Simulation summary

[r²SCAN+rVV10] Q³ α-cristobalite SiO₂(101) surface (4.9 SiOH nm⁻²), band of the Si-O stretch of O bonded to Ru and Si (one mode per cell) at the reacting site before the step O-Ru(C5H5)* + HCOOH → O-Ru(O2CH)* + CpH (earlier: RuCp2 binds at O-H and loses Cp as CpH), 1.6 nm² cell: average length of the stretching bonds = 1.592 Å, interatomic force constant along the bond axis, from the Cartesian Hessian = 31.0 eV/Å², contrib. of named motion to band = 76 %
[r²SCAN+rVV10] β-Si₃N₄(0001) with surface densities of 6.0 nm⁻² for NH₂ and 6.0 nm⁻² for NH, band of the Si-N stretch of NH bonded to Hf and Si (one mode per cell) at the reacting site after the step N-H* + Hf(MeCp)2Me(OMe) → N-Hf(MeCp)2(OMe)* + CH4, 1.5 nm² cell (remark: the product may have lower forms): average length of the stretching bonds = 1.722 Å, interatomic force constant along the bond axis, from the Cartesian Hessian = 17.7 eV/Å², contrib. of named motion to band = 50 %